titanium monotelluride [P63/mmc, no. 194] / DFT-r2SCAN (remark: the magnetic order is undecided) / highest magnetic moment on any atom 1.33 μ_B / saturation magnetization 0.00 T / absolute spin polarisation at the Fermi level 0.00 %
YSb3S4Br4 [Pm, no. 6], (10-1) slab / DFT-r2SCAN / surface energy 0.13 J/m^2
TlInO2 [R-3m] / DFT-r2SCAN / density ρ 9.43 g/cm³ / energy above the convex hull of competing phases 70 meV/atom / cohesive energy 3.88 eV atom⁻¹
SbTe2 [C2/m] / r2SCAN+rVV10 / V/N 33.2 Å³ per atom